Task: estimate the PBEsol result for the O adatom on the (111) surface of Cu (space group Fm-3m) (unreconstructed (332) vicinal face with 11.7 Å terraces, close-packed B ledges (triangular microfacets) decorated with one oxygen atom per 7.6 Å, each in an fcc hollow and attached to 2 edge-row and 1 terrace Cu) (remark: converged only to about 0.04 eV).
Answer: work-function shift Δφ with respect to the clean surface 0.38 eV